Simulation summary

compound; case; method; remark; initial-state Ga 1s binding-energy shift (relative to its element's mean in the defect-free film) [eV]; initial-state Ga 1s binding-energy shift (relative to the same atom without the defect) [eV]
non-crystalline In–Ga–Zn oxide with [In]:[Ga]:[Zn] = 2:3:1; "Ga atom (bonded to 5 O; 3.90 Å from the defect) at interstitial H (charge -1; as H on metal; nearest metals Ga at 1.9 Å, Ga at 2.0 Å, In at 2.0 Å, Zn at 2.6 Å and In at 3.3 Å)"; r2SCAN meta-GGA; "not checked against measurements; a learned potential made the glass; usually not the lowest form at this charge; without the cell's charged background, about 0.2 eV higher per unit of positive charge; with the core hole its sign may differ"; -0.03; -0.15
amorphous oxide of Ga and Zn in the atomic ratio 5:1; "Ga atom (bonded to 4 O; 3.76 Å from the defect) at interstitial H (charge -1; as H on metal; nearest metals Ga at 1.6 Å, Zn at 2.0 Å, Ga at 3.1 Å, Zn at 3.1 Å and Zn at 3.2 Å)"; r2SCAN meta-GGA; "not checked against measurements; a learned potential made the glass; usually not the lowest form at this charge; includes a lasting rearrangement of the glass; without the cell's charged background, about 0.2 eV higher per unit of positive charge; with the core hole its sign may differ"; -0.04; -0.04
non-crystalline In–Ga–Zn oxide with [In]:[Ga]:[Zn] = 1:4:1; "Ga atom (bonded to 4 O; 3.47 Å from the defect) at an O vacancy (charge +2; the missing O was bonded to 2 Ga and 1 Zn; nearest metals Ga at 1.6 Å, Ga at 2.4 Å, Zn at 2.7 Å, Ga at 3.0 Å and Ga at 3.5 Å)"; r2SCAN meta-GGA; "not checked against measurements; a learned potential made the glass; includes a lasting rearrangement of the glass; without the cell's charged background, about 0.2 eV higher per unit of positive charge; with the core hole its sign may differ"; -0.03; -0.08
amorphous oxide of In and Ga in the atomic ratio 2:1; "Ga atom (with a share of the trapped electrons; neighbours O at 1.88, 1.90 and 1.94 Å; nearest metal Ga at 2.55 Å; 1.68 Å from the defect) at an O vacancy (charge 0; the missing O was bonded to 2 In and 2 Ga; nearest metals Ga at 1.6 Å, Ga at 1.7 Å, In at 2.6 Å, In at 2.8 Å and Ga at 3.4 Å)"; r2SCAN meta-GGA; "not checked against measurements; a learned potential made the glass; includes a lasting rearrangement of the glass; with the core hole its sign may differ"; 0.45; -0.04
amorphous oxide of Ga and Zn in the atomic ratio 1:1; "Ga atom (bonded to 4 O; 3.22 Å from the defect) at interstitial H (charge -1; as H on metal; nearest metals Zn at 1.7 Å, Zn at 1.7 Å, Zn at 2.8 Å, Zn at 3.1 Å and Ga at 3.2 Å)"; r2SCAN meta-GGA; "not checked against measurements; a learned potential made the glass; usually not the lowest form at this charge; without the cell's charged background, about 0.2 eV higher per unit of positive charge; with the core hole its sign may differ"; 0.01; -0.02
non-crystalline In–Ga–Zn oxide with [In]:[Ga]:[Zn] = 2:1:3; "Ga atom (bonded to 4 O; 3.51 Å from the defect) at an O vacancy (charge +2; the missing O was bonded to 2 In and 2 Zn; nearest metals In at 2.3 Å, In at 2.6 Å, Zn at 2.7 Å, Zn at 3.0 Å and Zn at 3.1 Å)"; r2SCAN meta-GGA; "not checked against measurements; a learned potential made the glass; without the cell's charged background, about 0.2 eV higher per unit of positive charge; with the core hole its sign may differ"; -0.13; -0.02
non-crystalline In–Ga–Zn oxide with [In]:[Ga]:[Zn] = 1:1:4; "Ga atom (bonded to 4 O; 2.89 Å from the defect) at interstitial H (charge +1; as a hydroxyl; nearest metals Zn at 2.4 Å, Zn at 2.4 Å, Zn at 2.5 Å, Zn at 2.7 Å and In at 2.7 Å)"; r2SCAN meta-GGA; "not checked against measurements; a learned potential made the glass; without the cell's charged background, about 0.2 eV higher per unit of positive charge; with the core hole its sign may differ"; 0.56; 0.40
amorphous oxide of In and Ga in the atomic ratio 1:5; "Ga atom (bonded to 4 O; 3.16 Å from the defect) (the higher in shift of 2 such) at an O vacancy with two H 4.2 and 7.2 Å away (charge +2; as one H on metal and a hydroxyl; the missing O was bonded to 3 Ga; the metals nearest to the vacant site are Ga at 1.9 Å, Ga at 2.2 Å, Ga at 2.3 Å, Ga at 3.0 Å and Ga at 3.0 Å)"; r2SCAN meta-GGA; "not checked against measurements; a learned potential made the glass; without the cell's charged background, about 0.2 eV higher per unit of positive charge; with the core hole its sign may differ"; 0.40; -0.16
non-crystalline In–Ga–Zn oxide with [In]:[Ga]:[Zn] = 1:2:1; "Ga atom (bonded to 4 O; 3.84 Å from the defect) at an O vacancy (charge 0; the missing O was bonded to 1 In and 2 Ga; nearest metals Ga at 1.5 Å, Ga at 1.8 Å, In at 2.9 Å, In at 2.9 Å and Zn at 3.2 Å)"; r2SCAN meta-GGA; "not checked against measurements; a learned potential made the glass; with the core hole its sign may differ"; 0.01; -0.04
amorphous oxide of In and Ga in the atomic ratio 1:1; "Ga atom (neighbours O at 1.85, 1.88, 1.94 and 1.95 Å; H at 1.77 Å; nearest metal Ga at 2.93 Å; 1.77 Å from the defect) at interstitial H (charge -1; as H on metal; nearest metals Ga at 1.8 Å, In at 2.1 Å, In at 2.3 Å, In at 3.0 Å and Ga at 3.3 Å)"; r2SCAN meta-GGA; "not checked against measurements; a learned potential made the glass; usually not the lowest form at this charge; without the cell's charged background, about 0.2 eV higher per unit of positive charge; with the core hole its sign may differ"; -0.28; -0.20
amorphous In-Ga-Zn oxide (In:Ga:Zn = 3:1:2); "Ga atom (bonded to 4 O; 3.92 Å from the defect) at an O vacancy (charge 0; the missing O was bonded to 3 In; nearest metals In at 1.9 Å, In at 1.9 Å, In at 2.3 Å, Zn at 3.5 Å and Zn at 3.5 Å)"; r2SCAN meta-GGA; "not checked against measurements; a learned potential made the glass; with the core hole its sign may differ"; 0.42; 0.01
Ga2O3 with an amorphous structure; "Ga atom (with a share of the trapped electrons; neighbours O at 1.87, 1.90 and 1.97 Å; nearest metal Ga at 2.49 Å; 1.63 Å from the defect) at an O vacancy (charge 0; the missing O was bonded to 2 Ga; nearest metals Ga at 1.4 Å, Ga at 1.6 Å, Ga at 2.7 Å, Ga at 3.6 Å and Ga at 3.6 Å)"; r2SCAN meta-GGA; "not checked against measurements; a learned potential made the glass; with the core hole its sign may differ"; 0.06; 0.27